DFT results

- In1 Sc1 (space group No. 123): DFT-r2SCAN shear modulus 39.4 GPa, Young's modulus 100 GPa, Poisson ratio 0.27, density 5.96 g/cm³, hydrostatic bulk modulus 72.2 GPa, universal anisotropy index 1.3
- LuNi2 Laves phase (space group Fd-3m): DFT-r2SCAN shear modulus 58.7 GPa, Young's modulus 155 GPa, Poisson ratio 0.32, density 11.3 g/cm³, hydrostatic bulk modulus 144 GPa, universal anisotropy index 0.35
- Dy2 O6 S1 (space group No. 15): DFT-r2SCAN shear modulus 55.0 GPa, Young's modulus 146 GPa, Poisson ratio 0.32, density 7.16 g/cm³, hydrostatic bulk modulus 137 GPa, universal anisotropy index 0.61
- NbIrZn (space group P-62m): DFT-r2SCAN shear modulus 76.0 GPa, Young's modulus 204 GPa, Poisson ratio 0.35, density 12.7 g/cm³, hydrostatic bulk modulus 218 GPa, universal anisotropy index 0.23